First-principles data

Calculations on boundary diffusion of Bi along the commensurate (coincidence) Cu(111)/3C-SiC(111) interface, Si termination (13:9 lattice match, 13.9° rotation, strains of -1.4% and -1.4% in SiC) with RPBE (remark: the same calculation in r2SCAN missed its lab check; an idealized interface) yield a Bi–V pair migration energy along [$\bar{1}$01] (Cu sites) of 0.98 eV and a Bi–V pair migration energy along [1$\bar{2}$1] (Cu sites) of 0.98 eV.